r2SCAN+rVV10 run on amorphous SiO2 with 4.1 OH per nm², reaction O-SiPh(OMe)2* + H2O → O-SiPh(OH)(OMe)* + MeOH (co-reactant's ligand exchange; following O-H* + SiPh(OMe)3 → O-SiPh(OMe)2* + MeOH; the grafted Si is bonded to one O of the surface), 1.45 nm² cell (remark: one patch of a glass that a learned potential made) finished: length of the newly formed Si-O bond in the product = 1.65 Å, length of the newly formed H-O bond in the product = 0.98 Å